## In diffusion along the coincidence interface of Rh(111) with Ti-terminated TiN(111), matched at 16:13 surface cells, rotated by 13.9°, TiN strained by -0.4% and -0.4%
RPBE results
remark: the same calculation in r2SCAN missed its lab check; an idealized interface; metastable, as the host can rebuild around the defect
migration barrier of the In_Rh–V_Rh complex in the [-101] direction: 1.77 eV
migration barrier of the In_Rh–V_Rh complex in the [1-21] direction: 1.77 eV